First-principles data

formula, symmetry, system, functional, remark, formation energy [eV]
Ga3In4P6As, Imm2, "neutral missing P atom (site 3 of 6), vs. pure elements, 28 atoms/cell", LDA, doubtful: it includes the strain energy of another functional's geometry, 2.54
ordered Ta0.5Nb0.5C, P31m, "neutral missing Ta atom (3-fold site), vs. pure elements, 36 atoms/cell", PET-MAD-S 1.6 (machine-learned potential), -, 4.04
HgZn2Se2Te, P3m1, "neutral Zn vacancy (next to 1 Se and 3 Te), 24-atom cell, from the pure elements", N12, doubtful: it includes the strain energy of another functional's geometry, 2.25
Al8Cu2IrRu, P422, "neutral missing Ir atom, vs. pure elements, 48 atoms/cell", HSE06, doubtful: it includes the strain energy of another functional's geometry, 2.64
PtW, Amm2, "neutral antisite Pt on the W sublattice (next to 8 Pt and 4 W), platinum-rich, 36 atoms/cell", PET-OMAD-S (machine-learned potential), -, -0.21
Ga3PtNb2, P6_3/mmc, "neutral missing Nb atom, vs. pure elements, 36 atoms/cell", HSE06, doubtful: it includes the strain energy of another functional's geometry, 3.12
Zn3Rb2O4, C2/c, "neutral Zn interstitial, vs. pure elements, 36 atoms/cell", HSE06, doubtful: it includes the strain energy of another functional's geometry, 3.35
Cu4RhCa, F-43m, "neutral missing Cu atom, vs. pure elements, 24 atoms/cell", HSE06, doubtful: it includes the strain energy of another functional's geometry, 0.80
Sn7Rh5, I4mm, "neutral antisite Sn on the Rh sublattice (10-fold site), tin-rich, 36 atoms/cell", PET-OMAD-S (machine-learned potential), -, 0.84
ordered ScSe0.8S0.2, I4/m, "neutral missing Sc atom (next to 2 S and 4 Se), vs. pure elements, 30 atoms/cell", r2SCAN+rVV10, -, 0.92
TiHf2C2N, P3m1, "neutral C-on-N antisite, 24-atom cell, from the pure elements", r2SCAN+SOC, -, 1.75
PbLi2K2O4, C2/m, "neutral missing K atom, vs. pure elements, 27 atoms/cell", PBEsol, -, 3.42
Al6GaP3As4, P-1, "neutral antisite P on the As sublattice (next to 5 Al and 1 Ga), vs. pure elements, 28 atoms/cell", r²SCAN, -, -0.18
Al2Cr, Cmcm, "neutral missing Cr atom, chromium-rich, 48 atoms/cell", PET-OMat-S (machine-learned potential), doubtful: it relaxed to a cell whose proportions differ from the given one's by over 8%, 1.15
trithorium tetranitride, R-3m, "neutral missing Th atom (4-fold site), nitrogen-rich, 28 atoms/cell", HSE06, doubtful: it includes the strain energy of another functional's geometry, 9.52
Co3Cu3S8, R-3m, "neutral Co vacancy, 28-atom cell, from the pure elements", SOGGA, doubtful: it includes the strain energy of another functional's geometry, 3.04